Computed values

| crystal | system | theory | remark | harmonic vibrational frequency of the band's lowest mode [cm⁻¹] | upper end of the band's harmonic frequency range [cm⁻¹] |
|---|---|---|---|---|---|
| clean (2 × 1) Si(001) surface | band of the bend of GeH bonded to Ge and two Si (2 modes per cell) at the reacting site after the step SiH2Cl2(g) → SiHCl2* + H* (at the two atoms of one dimer (bare Ge and bare Ge)), 2.4 nm² cell | r2SCAN+rVV10 | the product may have lower forms | 551 | 570 |